Within PBEsol+U, CoTiO3 [R-3] is found to have a net magnetization of 0.60 μB/atom.